Computed values

Hf₃Mn₂Ru (Cmmm) by r²SCAN => mean Bader basin volume V_Bader of Hf 14.3 Å³, mean Bader basin volume V_Bader of Mn 17.5 Å³, mean Bader basin volume V_Bader of Ru 21.4 Å³
Na₂HfGe₂O₇ (P1̄) by r²SCAN => mean Bader basin volume V_Bader of Na 8.9 Å³, mean Bader basin volume V_Bader of Hf 9.9 Å³, mean Bader basin volume V_Bader of Ge 7.9 Å³, mean Bader basin volume V_Bader of O 16.5 Å³
Tl₃WBr₈ (Cmc2₁) by r2SCAN+U+rVV10 => mean Bader basin volume V_Bader of Tl 29.7 Å³, mean Bader basin volume V_Bader of W 14.2 Å³, mean Bader basin volume V_Bader of Br 34.2 Å³
CaAu₃Ga (Pa3̄) by r²SCAN => mean Bader basin volume V_Bader of Ca 12.9 Å³, mean Bader basin volume V_Bader of Au 23.4 Å³, mean Bader basin volume V_Bader of Ga 14.1 Å³
Bi2SnSe4 (R-3m) by r2SCAN+rVV10 => mean Bader basin volume V_Bader of Bi 24.5 Å³, mean Bader basin volume V_Bader of Sn 23.1 Å³, mean Bader basin volume V_Bader of Se 31.7 Å³
Na2TeCl5 (Cmcm) by r2SCAN+rVV10 => mean Bader basin volume V_Bader of Na 9.6 Å³, mean Bader basin volume V_Bader of Te 21.8 Å³, mean Bader basin volume V_Bader of Cl 34.5 Å³
PdTl₂ (I4/mcm) by r²SCAN => mean Bader basin volume V_Bader of Pd 18.7 Å³, mean Bader basin volume V_Bader of Tl 24.5 Å³
ThRhH6 (R-3m) by r²SCAN => mean Bader basin volume V_Bader of Th 20.1 Å³, mean Bader basin volume V_Bader of Rh 16.1 Å³, mean Bader basin volume V_Bader of H 5.5 Å³
Sr3CuN2 (C2/c) by r²SCAN => mean Bader basin volume V_Bader of Sr 23.4 Å³, mean Bader basin volume V_Bader of Cu 21.6 Å³, mean Bader basin volume V_Bader of N 20.0 Å³
Y2Pd4InGe3 (P-4m2) by r²SCAN => mean Bader basin volume V_Bader of Y 16.3 Å³, mean Bader basin volume V_Bader of Pd 20.9 Å³, mean Bader basin volume V_Bader of In 18.8 Å³, mean Bader basin volume V_Bader of Ge 18.3 Å³
PaP₂O₆F₂ (P3̄m1) by r2SCAN+rVV10 => mean Bader basin volume V_Bader of Pa 18.2 Å³, mean Bader basin volume V_Bader of P 2.8 Å³, mean Bader basin volume V_Bader of O 16.5 Å³, mean Bader basin volume V_Bader of F 14.4 Å³
La₂Pd₃Si₂ (C2/m) by r²SCAN => mean Bader basin volume V_Bader of La 22.3 Å³, mean Bader basin volume V_Bader of Pd 20.6 Å³, mean Bader basin volume V_Bader of Si 17.3 Å³